Simulation summary

Formula & Case & Method & Remark & Ta 4f7/2 BE shift from the substrate signal [eV] \\
\hline
clean, distorted cubic TaN(100) surface & surface Ta atom (bonded to 5 N, and to F of the adsorbate; 0.7 Å below the adsorbate-free surface's top heavy atom; one of 3 alike) beside reacted MoF6 (split into F5Mo (on N and Ta) and F (on Ta)), coverage 0.65 per nm² & RPBE ΔSCF on r2SCAN+rVV10 geometries & its lab check passed, but had no case like this; the thin slab distorts; the surface is metastable, as it has a lower form; the slab is probably too thin, so it may be 0.4 eV off; other products may be lower & 0.05 \\